Co at the [001] Σ13 (510) symmetric tilt grain boundary in fcc Cu, one solute per 0.98 nm² of boundary area by r2SCAN (remark: not checked against measurements) → free-surface segregation energy from a substitutional site in bulk Cu (negative if bound) (solute left where the cleavage finds it) 0.10 eV